DFT results

La3Co7Cu2 [R-3m] by DFT (r2SCAN) => largest spin moment within a sphere 1.66 μB
VInBeF$_{6}$ [P1] by hybrid DFT (HSE06) => calculated band gap 2.99 eV
Sn$_{2}$ZnLa$_{2}$ [C2/m] by DFT (r2SCAN) => states at the Fermi level 0.19 per eV per atom
MoMg$_{2}$Na$_{3}$O$_{6}$ [C2/m] by r2SCAN+U => volume 10.8 Å³ per atom
tin tungstate [P2$_{1}$/c] by DFT (r2SCAN) => elastic constant (C44) 29.7 GPa, elastic constant (C55) 18.3 GPa, elastic constant (C66) 35.7 GPa, elastic constant (C15) 6.5 GPa, elastic constant (C25) 8.1 GPa, elastic constant (C35) -0.7 GPa
YCI [C2/m] by r2SCAN+rVV10 => reflectance (450 nm) 21 %, reflectance (550 nm) 21 %, reflectance (633 nm) 33 %, reflectance (650 nm) 33 %
Co2ZnIn [Pmmm] by DFT (r2SCAN) => unscreened plasma energy of free electrons 6.39 eV, least unscreened plasma energy over polarisations 6.18 eV, lowest plasmon 13.87 eV, sunlight absorbed by an opaque piece 42 %, daylight through a 10 nm film 32 %, width of hyperbolic range 0.00 eV
Bi$_{2}$Ir [P2$_{1}$/c] by r2SCAN+rVV10 => resistivity times mean free path along worst axis 363 ×10⁻¹⁶ Ω m²
Pt$_{4}$Sc$_{3}$Ca [P4/mmm] by DFT (r2SCAN) => states at the Fermi level per eV per atom of its element (Ca 3d) 0.40, states at the Fermi level per eV per atom of its element (Sc 3d) 0.50, states at the Fermi level per eV per atom of its element (Pt 5d) 0.19
AgKRb$_{2}$O [P4/mmm] by r2SCAN+rVV10 => formation energy -0.59 eV per atom
SnNi$_{4}$Ca$_{2}$As$_{3}$ [P-4m2] by DFT (r2SCAN) => reflectance (450 nm) 29 %, reflectance (550 nm) 42 %, reflectance (633 nm) 50 %, reflectance (650 nm) 51 %
NiNdB$_{5}$O$_{10}$ [P2$_{1}$/c] by hybrid DFT (HSE06) (remark: 4f levels left out) => calculated band gap 5.19 eV
AlCuAt$_{4}$ [I-4] by r2SCAN + SOC => valence spin splitting 2 meV, valence spin splitting coefficient α 0.12 eV Å, conduction spin splitting 5 meV, conduction spin splitting coefficient α 0.34 eV Å
In$_{11}$Zr$_{4}$Sc$_{9}$ [Cmmm] by DFT (r2SCAN) => magnetic moment 0.00 μB per atom
Ga$_{4}$MgBa$_{3}$ [Pmmn] by DFT (r2SCAN) => interband ε2 (3 eV) 12, interband ε2 (5 eV) 5.1
chromium monoboride [Cmcm] by DFT (r2SCAN) => elastic constant (C44) 239 GPa, elastic constant (C55) 290 GPa, elastic constant (C66) 238 GPa
La2YRhO6 [P21/c] by DFT (r2SCAN) => elastic constant (C11) 244 GPa, elastic constant (C12) 164 GPa, elastic constant (C13) 110 GPa, elastic constant (C22) 241 GPa, elastic constant (C23) 107 GPa, elastic constant (C33) 275 GPa
PuCu$_{3}$Cs$_{2}$Cl$_{12}$ [C2/m] by r2SCAN+U+rVV10 => sizes of spin moments (with spin-orbit coupling, Cu) 0.53 μB, sizes of spin moments (with spin-orbit coupling, Pu) 3.68 μB, net spin moment (with spin-orbit coupling) 4.86 μB per formula unit
Sn$_{2}$Ir$_{2}$Mg [Pmmn] by DFT (r2SCAN) => formation energy -0.37 eV per atom
MgC20N2F28 [P-1] by r2SCAN+rVV10 => energy above hull 309 meV/atom, cohesive energy 4.95 eV/atom, density 2.39 g/cm³
ScYCTe [P-3m1] by DFT (r2SCAN) => wavelength (dip in reflectance) 440 nm, reflectance (dip in reflectance) 30 %
Fe4O3F5 [Imm2] by hybrid DFT (HSE06) => calculated least direct gap 1.56 eV
CoPd5P [P4/mmm] by DFT (r2SCAN) => reflectance (450 nm) 59 %, reflectance (550 nm) 58 %, reflectance (633 nm) 59 %, reflectance (650 nm) 60 %
AuY$_{2}$Si$_{3}$ [Fmmm] by DFT (r2SCAN) => plasma frequency 2.91 eV, rms Fermi velocity 4.43 ×10⁵ m/s, resistivity times mean free path 27.8 ×10⁻¹⁶ Ω m², lowest plasma frequency 2.81 eV, highest plasma frequency 3.00 eV, resistivity times mean free path along best axis 25.0 ×10⁻¹⁶ Ω m²